Within LAK on r2SCAN geometries, an O atom (bonded to 3 In and 1 Zn; 2.61 Å from the defect) at an O vacancy (charge 0; the missing O was bonded to 1 In and 2 Ga; nearest metals Ga at 1.4 Å, Ga at 1.5 Å, In at 2.3 Å, In at 3.3 Å and In at 3.7 Å) in non-crystalline InGaZnO4 formed by cooling at 270 kelvin per picosecond (remark: such values missed their lab check; a learned potential made the glass; includes a lasting rearrangement of the glass) is found to have a quadrupole coupling C_Q of ¹⁷O of -2.34 MHz.